Calculated properties

hexagonal intermetallic BaLa5Sn3 (P63/mcm) by r²SCAN => principal component of the electric field gradient at the barium site 12.3 ×10²¹ V/m², ηQ(Ba) 0.00, magnitude of e²qQ/h at the Ba site 70.0 MHz, position of the highest-frequency peak in the barium NQR spectrum 35.0 MHz, principal component of the electric field gradient at the tin site -3.57 ×10²¹ V/m², ηQ(Sn) 0.91
orthorhombic intermetallic Y2Rh4Sn3 (Cmce) by r²SCAN => principal component of the electric field gradient at the yttrium site 5.72 ×10²¹ V/m², ηQ(Y) 0.05
orthorhombic intermetallic CaIrZn4 (Pmma) by r²SCAN => principal component of the electric field gradient at the calcium site 1.81 ×10²¹ V/m², ηQ(Ca) 0.84, magnitude of e²qQ/h at the Ca site 1.79 MHz, position of the highest-frequency peak in the calcium NQR spectrum 0.354 MHz
orthorhombic rubidium potassium oxide (RbK6O2) (Ibam) by r2SCAN+rVV10 => principal component of the electric field gradient at the rubidium site 0.69 ×10²¹ V/m², ηQ(Rb) 0.43, magnitude of e²qQ/h at the Rb site 2.24 MHz, position of the highest-frequency peak in the rubidium NQR spectrum 1.15 MHz, principal component of the electric field gradient at the oxygen site -3.42 ×10²¹ V/m², ηQ(O) 0.17
AgIn(SeO3)2 (Pnma) by r²SCAN => principal component of the electric field gradient at the silver site 3.13 ×10²¹ V/m², ηQ(Ag) 0.32, principal component of the electric field gradient at the indium site -3.09 ×10²¹ V/m², ηQ(In) 0.38, magnitude of e²qQ/h at the In site 57.7 MHz, position of the highest-frequency peak in the indium NQR spectrum 9.51 MHz
tetragonal yttrium zirconium germanide (Y2ZrGe2) (P4/mbm) by r²SCAN => principal component of the electric field gradient at the yttrium site -0.66 ×10²¹ V/m², ηQ(Y) 0.13, principal component of the electric field gradient at the zirconium site 4.48 ×10²¹ V/m², ηQ(Zr) 0.00, magnitude of e²qQ/h at the Zr site 19.1 MHz, position of the highest-frequency peak in the zirconium NQR spectrum 5.72 MHz
CaMgIn6 (P4/mmm) by r²SCAN => principal component of the electric field gradient at the calcium site 0.19 ×10²¹ V/m², ηQ(Ca) 0.00, magnitude of e²qQ/h at the Ca site 0.186 MHz, position of the highest-frequency peak in the calcium NQR spectrum 0.040 MHz, principal component of the electric field gradient at the magnesium site -0.41 ×10²¹ V/m², ηQ(Mg) 0.00
orthorhombic Ag2CuGeS4 (Pmn21) by r²SCAN => principal component of the electric field gradient at the silver site 5.21 ×10²¹ V/m², ηQ(Ag) 0.47, principal component of the electric field gradient at the copper site -1.34 ×10²¹ V/m², ηQ(Cu) 0.33, magnitude of e²qQ/h at the Cu site 7.13 MHz, position of the highest-frequency peak in the copper NQR spectrum 3.63 MHz